We ran HSE06 on r²SCAN geometries on an In atom (bonded to 6 O at 2.05 to 2.34 Å) in amorphous InGaZnO4 of low density (5.53 g/cm³) (defect-free, quenched sample 5) (remark: such values missed their lab check, which had only other elements; a learned potential made the glass) and found that its quadrupole coupling constant C_Q of ¹¹⁵In is 147 MHz.